formula	symmetry	system	functional	remark	ionization energy [eV]
Zn2InTaN4	Pmn21	(010) surface, ending in Zn2N2 over InTaN, from the bulk band edges	DFT-r2SCAN	-	5.89
CaIn2P2(10-10)	P63/mmc, #194	terminated by In (out of InP) over P (out of InP) and Ca, from the bulk band edges	DFT-r2SCAN	-	3.05
GdTa3O9(100)	C2/m, #12	terminated by 2 Ta over O, from the bulk band edges	DFT-r2SCAN	-	6.54
TbAl3Cl12(10-12)	P3112, #151	terminated by Cl over Cl and 2 Cl, from the bulk band edges	r2SCAN+rVV10	4f levels left out	8.23
monoclinic barium magnesium disilicate(110)	-	terminated by O over O and Si, from the bulk band edges	DFT-r2SCAN	-	6.43
TlPrMo2O8	P4/nnc	(100) surface, ending in 2 O over 2 O and TlPrMo2, from the bulk band edges	DFT-r2SCAN	4f levels left out	7.55
C14H30CoN2O16(100)	P-1, #2	terminated by O over O and CH4O, from the bulk band edges	r2SCAN+U+rVV10	-	6.32
Ag2BeSiSe4	I-4	(001) surface, ending in half a plane of AgBe over 2 Se, from the bulk band edges	DFT-r2SCAN	-	6.15
Cs2PaF7(001)	C2/c, #15	terminated by F over F and Cs, from the bulk band edges	DFT-HSE06	-	9.29
ZnNiPdF6(10-10)	P-31c, #163	terminated by ZnF2 (out of ZnNiF4) over NiF2 (out of ZnNiF4) and Pd2F4, from the bulk band edges	r2SCAN+U	-	6.53
CaAg2ZrF8(112)	I-4, #82	terminated by F over F and F, from the bulk band edges	DFT-r2SCAN	-	6.48
silver bismuth disulfide(0001)	R-3m, #166	terminated by a half layer of Ag over S, from the bulk band edges	DFT-r2SCAN	-	4.54